DFT results

The reaction PhSH → SPh* + H* (by S-H scission, opening one of the surface's Si-O bonds; PhSH = benzenethiol) on OH-terminated amorphous SiO2 (4.1 OH nm⁻²) (1.45 nm² slab cell, gas phase at 10 Pa) was studied in transition-state theory on optB88-vdW//r2SCAN+rVV10 (remark: r2SCAN+rVV10 missed its lab check on sticking probabilities; one patch of a glass that a learned potential made; the product can fall back, so it assumes a further step that takes 1 s; the slab has a lower form; with estimated vibrations), where its log10(r_net / s⁻¹) per site at 150 °C, competing reactions neglected equals -16.5, its log10(r_net / s⁻¹) per site at 250 °C, competing reactions neglected equals -16.2, its log10(r_net / s⁻¹) per site at 350 °C, competing reactions neglected equals -16.0 and its log10(r_net / s⁻¹) per site at 450 °C, competing reactions neglected equals -15.9.